Simulation summary

We ran hybrid DFT (HSE06) on the W_{In}–Mg_{Zn} center in ZnGaInO₄ in P2/m, #10 (Ga and Zn ordered in rows, charge +1, spin 1, on the In site with 6 O at a mean 2.19 Å, about C1 symmetry, nucleus: Ga with 5 O at 1.86 to 2.16 Å, 3.6 Å from the atom with the most spin) (remark: sensitive to the k-mesh) and found that its nuclear quadrupole coupling constant (NQCC) of gallium-69 is 16.9 MHz, its ηQ is 0.17, its N↑ − N↓ in the atom's Voronoi cell is 0.002 electrons, its l = 0 projected spin population in the atom's PAW sphere is 0.002 electrons and its p-orbital spin population in the atom's PAW sphere is 0.001 electrons.

When In on Ga's site next to Mn on Ga's site in wurtzite GaN in P63mc (charge -1, spin 5/2, about Cs symmetry, nucleus: Ga with 4 N at 1.89 to 1.96 Å, 3.24 Å from the atom with the most spin, mean of 2 alike) is calculated with PBEsol on HSE06 geometries, the nuclear quadrupole coupling constant (NQCC) of gallium-69 is -12.4 MHz and the N↑ − N↓ in the atom's Voronoi cell is 0.015 electrons.

When Ga on Al's site next to Zr on Al's site in wurtzite AlN in P63mc (charge 0, spin 1/2, about Cs symmetry, nucleus: Ga with 4 N at 1.92 to 1.96 Å, part of the defect, 3.32 Å from the atom with the most spin) is calculated with DD-PBE0 on HSE06 geometries, the nuclear quadrupole coupling constant (NQCC) of gallium-69 is -8.65 MHz and the N↑ − N↓ in the atom's Voronoi cell is 0.015 electrons.

We ran DD-PBE0 on HSE06 geometries on the Zr_{Al}–Ga_{Al} center in alpha-Al₂O₃ (charge 0, spin 1/2, about C1 symmetry, nucleus: Ga with 6 O at 1.89 to 2.08 Å, part of the defect, 2.85 Å from the atom with the most spin) (remark: this charge is never the stable one) and found that its nuclear quadrupole coupling constant (NQCC) of gallium-69 is 13.7 MHz and its N↑ − N↓ in the atom's Voronoi cell is 0.002 electrons.

We ran PBEsol on HSE06 geometries on the In_{Ga}–Be_{Ga} center in monoclinic Ga₂O₃ (charge +1, spin 1, on the Ga site with 4 O at a mean 1.84 Å and the Ga site with 6 O at a mean 2.00 Å, about C1 symmetry, nucleus: Ga with 4 O at 1.82 to 1.93 Å, 3.2 Å from the atom with the most spin) (remark: the sign means little, as η is near 1) and found that its nuclear quadrupole coupling constant (NQCC) of gallium-69 is 25.0 MHz.